Simulation summary

Ge₄Se₃S (P-1, no. 2), Au_Ge, an ordered alloy, on the 2i site with 1 S + 2 Se neighbours at a mean 2.53 Å by DD-RSH-CAM (remark: spin-orbit coupling matters here, and is left out; may be too deep; less sure for a partly filled d or f shell; this method missed its lab check) → (0/-) CTL above the VBM 0.18 eV, (0/-) CTL below the CBM 1.23 eV
Zn2SnO4 (P4122) with Sb on 6.25% of the Sn sites (7.7×10²⁰ cm⁻³), periodic array of neutral dopants, at the undoped r2SCAN lattice, no spin-orbit coupling by TASK on r²SCAN geometries (remark: not checked against measurements) → rms electron–defect scattering matrix element of the dopant multiplied by supercell volume Ω, for q = 0.63 Å⁻¹ at 1.11 eV from the conduction band edge 120 eV Å³
alpha-aluminium oxide, (Hf_Al + Ge_Al) complex, charge -1, spin 1/2, about C3 symmetry, nucleus: Hf with 6 O at 2.00 to 2.17 Å, part of the defect, 2.7 Å from the atom with the most spin by HSE06 (remark: the isotropic part lacks core polarization) → ¹⁷⁷Hf Fermi contact hyperfine interaction 72.3 MHz, dipolar ¹⁷⁷Hf hyperfine coupling constant T (A∥ = a_iso + 2T) 5.30 MHz
Pt on Hf's site in amorphous Hf41Si11N48, mean over sites by PBEsol on r²SCAN geometries (remark: not checked against measurements; a learned potential made the glass) → substitution energy with bulk Pt and bulk Hf as reference states 2.99 eV
gas-phase reaction Mg(C5Me5)2 → Mg(C5Me5) + C5Me5 by a collision-limit estimate on ωB97M(2)//PBE0-D3(BJ) (remark: not checked against measurements) → log10 of the upper limit to the high-pressure-limit rate constant (s⁻¹) at 200 °C -13.8, log10 of the upper limit to the high-pressure-limit rate constant (s⁻¹) at 300 °C -7.8, log10 of the upper limit to the high-pressure-limit rate constant (s⁻¹) at 400 °C -3.5
α-cristobalite SiO2(101) with 4.9 single silanols per nm², reaction O-AlMeCl* + OH → O-AlCl(OH)* + Me (ligand's substitution by a radical; following O-H* + AlMe2Cl → O-AlMeCl* + CH4; the grafted Al is bonded to one O and one OH of the surface), 1.63 nm² cell by RPBE//r²SCAN+rVV10 (remark: not checked against measurements; a barrierless path may exist; the saddle may be that of another motion; the surface has already gained unpaired spins) → activation energy with respect to the adsorbed reactant 0.32 eV
amorphous phase of In-Ga-Zn-O with 2:1:3 cation stoichiometry, Zn atom (bonded to 5 O; 3.49 Å from the defect) at interstitial H (charge +1; as a hydroxyl; nearest metals In at 2.5 Å, Zn at 2.6 Å, In at 2.6 Å, Zn at 2.7 Å and Zn at 2.8 Å) by HSE06 on r²SCAN geometries (remark: such values missed their lab check; a learned potential made the glass) → ⁶⁷Zn NQCC (C_Q) 13.7 MHz
Al₈SbAs₇ (F-43m, no. 216), Sr_Al, an ordered alloy, on the 16e site with 4 As neighbours at a mean 2.48 Å by r²SCAN with HSE06 band edges + a polaron self-interaction correction (remark: may be too deep; this method missed its lab check) → (0/-) CTL above the VBM 0.48 eV, (0/-) CTL below the CBM 1.17 eV
ZrO₂(001) (monoclinic, hydroxylated, 7.5 bridging OH/nm²), band of the O-H stretch of OH bonded to two Zr (one mode per cell) at the reacting site after the step O-H* + HfCl4 → O-HfCl3* + HCl, 1.1 nm² cell by rev-vdW-DF2 (remark: the product may have lower forms) → average length of the stretching bonds 0.972 angstrom
the reaction CF2C(O)CHC(CF)O* → CC(O)CHC(CF2)O* + F* on Al/Cu-terminated θ-CuAl2(101) by harmonic transition-state theory on r²SCAN+rVV10//rev-vdW-DF2 (remark: the same calculation in rev-vdW-DF2 missed its lab check on barriers) → log10(k_f/s⁻¹) at 200 °C 8.9, log10(k_f/s⁻¹) at 300 °C 9.5, log10(k_f/s⁻¹) at 400 °C 9.9, log₁₀(k_−1/s⁻¹), reverse step, per site with θ = 1 for each reacting adsorbate, T = 300 °C -11.8
amorphous phase of In-Ga-Zn-O with 2:3:1 cation stoichiometry, O atom (bonded to 1 In and 2 Ga; 3.93 Å from the defect) at an O vacancy (charge +2; the missing O was bonded to 3 In; nearest metals In at 2.2 Å, In at 2.4 Å, In at 2.7 Å, Ga at 2.8 Å and Zn at 3.3 Å) by r²SCAN (remark: such values missed their lab check; a learned potential made the glass; the sign means little, as η is near 1) → ¹⁷O QCC (C_Q) -5.70 MHz, asymmetry parameter η of the electric field gradient tensor 0.98
vacant O site in amorphous In–Zn oxide (In:Zn = 2:1), 168-atom sample no. 3 by HSE06 (relaxed in HSE06) + transition-state theory with r²SCAN prefactors (remark: a learned potential made the glass; not checked against measurements; corrected for the glass's own relaxation; a lower path may be missing) → log10 diffusion coefficient (cm²/s) of the defect with charge +2 at T = 100 °C -17.0, log10 diffusion coefficient (cm²/s) of the defect with charge +2 at T = 200 °C -13.5, log10 diffusion coefficient (cm²/s) of the defect with charge +2 at T = 300 °C -11.2, log10 diffusion coefficient (cm²/s) of the defect with charge +2 at T = 400 °C -9.7
interstitial O near the interface of amorphous Al2O3 on amorphous InGaZnO4, 2.3 Å into the amorphous Al2O3 from interface 1, bonded to 1 Al + 1 In + 1 O at charge +1, bonded to 2 Al + 1 In at charge -2 by TASK (remark: one site in one model; includes a wider rearrangement of the stack; the defect moves or rebonds away from this site; not converged with the cell's size; its depth differs with its charge; the same calculation in HSE06 missed its lab check) → effective electron correlation energy, U_eff, of the defect in charge state -1 0.11 eV
single zirconium solute atom on a substitutional site 1.8 Å below the (100) surface of copper by rev-vdW-DF2 → vertical offset of Zr above the highest atoms of the clean substrate -1.61 angstrom, Δr(Zr) relative to the lattice site 0.15 angstrom, shortest Zr–Cu distance 2.60 angstrom, Bader effective charge of Zr 1.36 e, max. host atom displacement 0.25 angstrom
an Al vacancy near the interface of SiO2 on the polar faces of Al0.25Ga0.75N, 5.8 Å into the Al0.25Ga0.75N from interface 1, the metal face, (0001), of Al0.25Ga0.75N against SiO2, at a site bonded to 4 N by TASK (remark: one site in one model; shallow levels aren't counted; the defect moves or rebonds away from this site) → equilibrium charge state with E_F = E_VBM of Al₀.₂₅Ga₀.₇₅N 3 e, lowest-energy charge state with the Fermi level at the Al₀.₂₅Ga₀.₇₅N CBM -3 e
CH₂ adsorbed on a Rh(111) slab already carrying 2.5 Me-amd per nm², 1.57 nm² cell, Me-amd: N,N'-dimethylacetamidinate by RPBE//rev-vdW-DF2 (remark: the same calculation in rev-vdW-DF2 missed its lab check on clean surfaces) → formation energy w.r.t. CH₄(g) + H₂(g) 1.47 eV
SnO₂:Se (P42/mnm, 3.12% of the O sublattice, [Se] = 1.7×10²¹ cm⁻³), periodic array of neutral dopants, at the undoped r2SCAN lattice, site symmetry m, no spin-orbit coupling by HSE06 on r²SCAN geometries (remark: not checked against measurements; another form is close in energy, and other methods may prefer it) → number of itinerant carriers in the host bands per dopant 0.00
4H-carborundum, (Ti_Si + Si_C) complex, in its lowest form at each charge by HSE06 (remark: not checked against measurements) → thermodynamic transition level ε(+1/0) relative to the valence band maximum at a hydrostatic volumetric strain of -1.5% 0.736 eV, thermodynamic transition level ε(+1/0) relative to the valence band maximum at a hydrostatic volumetric strain of +1.5% 0.701 eV, defect level E(+1/0) − E_v, (001) biaxial strain of -2% 0.530 eV, defect level E(+1/0) − E_v, (001) biaxial strain of +2% 0.711 eV, CTL (+1/0) from the valence band edge at -1% strain, [100] uniaxial loading, most favourable orientation 0.630 eV, CTL (+1/0) from the valence band edge at +1% strain, [100] uniaxial loading, most favourable orientation 0.700 eV
Nb₂O₅ (amorphous), reaction Nb-O + H2 → Nb-H + H-O of one molecule with one Nb-O bond, at one 1.88 Å bond picked for a low transition state and for a low product, with the attacked Nb bonded to 5 O, and the leaving O to 2 Nb at an angle of 99° to the bond by transition-state theory on r²SCAN+rVV10 (remark: not checked against measurements; a learned potential made the glass; reducing the cations instead may be far more favourable; the attacked bond doesn't fully break; no tunnelling or back reaction) → decadic logarithm of the kinetic prefactor in s⁻¹ with the zero-point vibrational term at 25 °C 14.2, decadic logarithm of the kinetic prefactor in s⁻¹ with the zero-point vibrational term at 400 °C 13.5, decadic logarithm of the kinetic prefactor in s⁻¹ with the zero-point vibrational term at 900 °C 13.2
aqueous cleavage of the Si-O bond of Si(OH)2-O in the ring Si(OH)2O(SiH2O) (a cluster model of strained SiO2) by two HF, 3 further explicit waters, etchant at 1 mol/L, its parts already together, associative path by PBE0-D3(BJ)/SMD//B3LYP-D4 (remark: this method missed its lab check) → free energy of the pre-reaction complex with respect to the isolated reactants at 25 °C 17.2 kJ mol⁻¹, Gibbs activation energy ΔG‡ of TS1 measured from the separate reactants (4 H transfers with formation of the Si-F bond, 25 °C) 35.2 kJ mol⁻¹, ΔG of the adduct intermediate with respect to the separate reactants at 25 °C -8.7 kJ mol⁻¹, ΔG of the product complex vs. separated reactants (25 °C) -94.9 kJ mol⁻¹
polar orthorhombic Hf₀.₅Zr₀.₅O₂ (space group 29) with cation-site Lu at 6.25% and compensating O vacancies on 1.56% of the O sublattice, (111) film at +2% biaxial strain, one quasi-random Hf15Zr15Lu2O63 cell, uniform polarization reversal with the polar and spacer layers swapping roles by r²SCAN+rVV10 (remark: not checked against measurements) → barrier height for polarization switching 30.2 meV per formula unit, E_reversed − E_initial (dopants fixed in place) 6.5 meV per formula unit, P_s = ΔP/2 along the c axis 43.6 μC cm⁻², OOP spontaneous polarization 24.8 μC cm⁻²
reaction Al(N(CH₃)₂)2* + CuI* → Al(N(CH₃)₂)2I* + Cu* on Al/Cu-terminated η2-CuAl(001) (axes b < c < a) by rev-vdW-DF2 → d(Cu–I) at the transition state for the bond being cleaved 3.04 angstrom, d_TS(Al-I), forming bond 2.76 angstrom, modulus of the imaginary harmonic frequency of the transition structure on a rigid slab 33 1/cm, net QTAIM charge on the adsorbate in the transition state -0.90 e, ZPVE correction to the forward barrier height -0.01 eV
gaseous MoO2(OiPr), name: isopropoxodioxomolybdenum by G0W0@ωB97X-D3(BJ)//ωB97X-D3(BJ) (remark: not checked against measurements) → binding energy of occupied level 13, counted from the highest, with levels of like energy grouped 15.6 eV, binding energy of occupied level 14, counted from the highest, with levels of like energy grouped 16.3 eV, binding energy of occupied level 15, counted from the highest, with levels of like energy grouped 17.1 eV, binding energy of occupied level 16, counted from the highest, with levels of like energy grouped 20.1 eV, binding energy of occupied level 17, counted from the highest, with levels of like energy grouped 23.1 eV, binding energy of occupied level 18, counted from the highest, with levels of like energy grouped 25.1 eV
zinc blende AlN co-doped with 37.5% Mg and 12.5% Mo on the cation sites, stress-free, one quasi-random Al24Mg18Mo6N48 cell by HSE06 on r²SCAN+rVV10 geometries (remark: not checked against measurements; an electronic state is unsure; a structure has almost no gap, so the k-mesh may be too coarse) → ΔE vs. wurtzite (B4) 3.2 meV per formula unit
reaction Ru(tmm)(CO)3* → Ru(CH2C(CH)CH2)(CO)3* + H* on Ru(10-15) precovered with 11.8 H per nm², 1.69 nm² cell, tmm: trimethylenemethane by optB88-vdW//rev-vdW-DF2 (remark: the same calculation in rev-vdW-DF2 missed its lab check on clean surfaces' barriers) → apparent activation energy relative to the gas-phase reactant -1.92 eV, coverage-induced shift of the transition-state energy from its clean-surface value, both relative to the gas phase 1.83 eV
the aqueous equilibrium [Sn(C6H6O7)(H2O)] ⇌ [Sn(C6H5O7)(H2O)]⁻ + H⁺, ligand, in any protonation state: citrate by ωB97M-V/SMD//B3LYP-D4 with no outer waters and a literature proton hydration energy (remark: this method missed its lab check; the method's mean absolute error on like measurements is 4.1 log units) → dissociation constant (pKa, 25 °C) -0.4, standard molar Gibbs energy of reaction at 25 °C -2.3 kJ mol⁻¹
AuAl2 (Fm-3m), Rh on Au's site by r²SCAN → net Bader charge of rhodium -4.42 e, local magnetic moment on Rh 0 μ_B, Ω_rel -3.4 Å^3, shortest rhodium-aluminum distance 2.51 angstrom
hafnium zirconate (Pc, no. 7), Oᵢ, net spin 1 μB at charge +1 and 0 μB at charge 0 by HSE06 (remark: one charge is never the lowest (negative U); such energies were too low in their lab check) → vertical emission energy for radiative capture of an electron by the defect in charge state +1 3.47 eV
indium gallium zinc oxide, lattice O atom given an initial recoil energy, layered, Ga/Zn-ordered structure, axes b < a < c, bonded to 1 Ga and 3 In, 182-atom cell at 0 K, kicked about 3° off [-100], 28° from pointing at a bonded neighbour, on a line that passes 1.1 Å from the In atom 2.0 Å ahead, one trajectory after a recoil of 22.6 eV by r²SCAN molecular dynamics (remark: may be off, as a trajectory didn't conserve energy well; may depend on the k-points and the cell's size) → ΔE_pot at 2.73 fs (relative to the pristine crystal) 1.30 eV, ΔE_pot at 4.09 fs (relative to the pristine crystal) 3.49 eV, ΔE_pot at 5.49 fs (relative to the pristine crystal) 7.03 eV, ΔE_pot at 8.55 fs (relative to the pristine crystal) 11.54 eV, ΔE_pot at 12.28 fs (relative to the pristine crystal) 7.07 eV, ΔE_pot at 18.81 fs (relative to the pristine crystal) 9.34 eV
GeTe (R3m), polar rhombohedral structure, in shear on (10-11) along [-12-10], other stresses relaxed by r²SCAN (remark: not checked against measurements; the functionals may not fail in the same way; the crystal gives way abruptly) → γ_eng at τ_peak 5.7 %
indium(III) phosphide, Ni_In, net spin 3 μB at charge 0 and 2 μB at charge -1 by DD-r²SCAN (remark: such values missed their lab check) → vertical emission energy for radiative capture of an electron by the defect in charge state 0 0.94 eV, E_opt (vertical), electron photoionization to the conduction band from charge -1 1.28 eV, vertical PL energy, valence band hole captured by the defect at q = -1 0.20 eV, vertical photoionisation energy for hole release from charge state 0 0.54 eV
amorphous phase of In-Ga-Zn-O with 3:2:1 cation stoichiometry, O atom (bonded to 2 In and 2 Ga; 2.49 Å from the defect) at an O vacancy holding one H (charge +1; as H on metal; the missing O was bonded to 1 In, 1 Ga and 1 Zn; nearest metals Ga at 1.8 Å, In at 2.1 Å, Zn at 2.3 Å, Ga at 3.1 Å and In at 3.7 Å) by LAK on r²SCAN geometries (remark: such values missed their lab check; a learned potential made the glass; the sign means little, as η is near 1) → ¹⁷O QCC (C_Q) 2.64 MHz